Simulation summary

formula, space group, theory, mean distance from the Be site to its 4 nearest neighbours [Å]
monoclinic BeHgZn8Se6Te4, C2, hybrid DFT (HSE06), 2.355
monoclinic BeZn3S3Se, Cm, DFT (PBEsol), 2.190